Computed values

scalar-relativistic Hartree-Fock run on pair of neutral Al and Pd atoms in vacuum, lowest electronic state found, relative to the separated-atom limit (remark: not checked against measurements) finished: pair interaction energy at an interatomic distance of 0.2 Å = 10791.4 eV, pair interaction energy at an interatomic distance of 0.25 Å = 6617.8 eV, pair interaction energy at an interatomic distance of 0.3 Å = 4351.7 eV, pair interaction energy at an interatomic distance of 0.35 Å = 3033.5 eV, pair interaction energy at an interatomic distance of 0.4 Å = 2166.4 eV, pair interaction energy at an interatomic distance of 0.45 Å = 1553.4 eV
rev-vdW-DF2 run on SiH₂I₂ adsorbed on the NiSi (010) facet terminated by nickel and silicon (b axis shortest, c axis longest) (remark: some starts fell apart, so it may be short-lived) finished: ΔE_ZPE upon adsorption = -0.04 eV, net QTAIM charge on the adsorbate = -0.11 e, work function change upon adsorption at one adsorbate per 1.16 nm² = -0.16 eV, highest adsorbate normal-mode frequency (harmonic approximation) = 1501 1/cm
r²SCAN on HSE06 geometries run on α-quartz SiO2 (space group P3221), Sn on Si's site next to interstitial O, charge +1, spin 1/2, about C1 symmetry, nucleus: O with 1 O at 1.32 Å and 1 Sn at 2.20 Å, part of the defect and with the most spin finished: ¹⁷O quadrupolar coupling constant CQ = 14.7 MHz, integrated spin magnetization in the atom's Voronoi volume = 0.558 electrons
r²SCAN+rVV10 run on Re/1H-WSe₂ free-standing monolayer with one Se2 double vacancy, both Se atoms of a column removed (one Re atom), relaxed adsorption geometry (remark: this method missed its lab check) finished: out-of-plane distance from the centre plane of the sheet = 1.44 Å